AuPd8Fe2(110) surface (No. 12), thickness t = 11.2 Å
functional: HSE12
theoretical bandgap: 0.0 eV

Cu2YMg4 (No. 166), V(Y)^{0} defect, 28-site supercell, all Δμ = 0 relative to the elemental phases
functional: r2SCAN+SOC
remark: doubtful: it includes the strain energy of another functional's geometry
ΔE_f: 1.9 eV

ordered Ta7W0.5Mo0.5 (No. 123), O(i)^{0} defect, 32-site supercell, all Δμ = 0 relative to the elemental phases
functional: DFT (r2SCAN)
ΔE_f: -3.6 eV

La4Ge3 (No. 220)
functional: DFT (r2SCAN)
remark: doubtful
density of states within about 0.4 eV of the Fermi energy: 0.395 states/eV per atom

MgGa2Te4 (R-3m), neutral Te-on-Mg antisite, 28-atom cell
functional: r2SCAN+D3(BJ)
theoretical largest energy gap near the Fermi level: 0.682 eV
theoretical gap between the highest occupied and lowest unoccupied levels: 0.000 eV

ordered Mg0.8Zn0.2Rh (No. 123), V(Zn)^{0} defect, periodic cell with 40 atoms
functional: HISS
density of states within about 0.4 eV of the Fermi energy: 0.378 states/eV per atom

NbCuIn2 (P4/mmm), neutral In-on-Nb antisite, 32-atom cell, from the pure elements
functional: DFT (PBEsol)
ΔE_f: 2.1 eV

GaAl3PSb3 (R3m), (11-20) surface, 6.4 Å film
functional: HSE03+SOC
remark: doubtful: this k-mesh is coarse for a metal
CBM depth below vacuum: 4.8 eV

pyrite-type PbO2, Zn(Pb) defect, doped with 12.5% zinc
functional: MS0
theoretical gap between the highest occupied and lowest unoccupied levels: 0.000 eV

double perovskite WLaMgNaO6 (No. 12), Rb(Na) defect, substituted fraction x = 1/4
functional: hybrid DFT (HSE06)
remark: doubtful: it includes the strain energy of another functional's geometry
energy of substitution: 0.4 eV

SbAs2Se6(010) surface (No. 15), thickness t = 10.4 Å
functional: PET-MAD-S 1.6 (machine-learned potential)
surface energy γ: 0.1 J/m^2

Ga7AlAs7Sb (R3m)
functional: hybrid DFT (HSE06)
theoretical largest energy gap near the Fermi level: 0.522 eV
theoretical gap between the highest occupied and lowest unoccupied levels: 0.522 eV